Calculated properties

LC-ωPBE-D3(BJ)/SMD//B3LYP-D4 predicts that the Si-O bond-breaking step in wet etching of low-k SiCOH (modeled by the Si(CH3)F2-OSiH3 cluster) by aqueous OH⁻ (3 additional explicit H₂O, etchant at 1 mol L⁻¹, associative reaction path) (remark: this method missed its lab check) has a Gibbs energy barrier at 25 °C (largest rise from the reactants or any minimum reached first) of 53.8 kJ/mol and a log10 of the Eyring rate per bond in s⁻¹ (25 °C, 1 mol/L of etchant) of 3.4.
transition-state theory on r2SCAN+rVV10 predicts that the etch step (*C)2(*CF)CF + HF(g) → (*C)(*CF)CF2 + *CH (HF breaking the C-C back bond) on diamond(100)-(2×1) with each dimer atom capped by one F (computational cell spanning 1.01 nm² in the surface plane) (remark: this method missed its lab check on barriers) has a log10 of the rate of crossing the barrier in s⁻¹ (from the gas at 1 Torr, per free site, 25 °C) of -109.7, a log10 of the rate of crossing the barrier in s⁻¹ (from the gas at 1 Torr, per free site, 250 °C) of -61.6, a log10 of the rate of crossing the barrier in s⁻¹ (from the gas at 1 Torr, per free site, 600 °C) of -35.9 and a log10 of the rate constant of crossing the barrier in s⁻¹ (from the adsorbed state, 25 °C) of -103.4.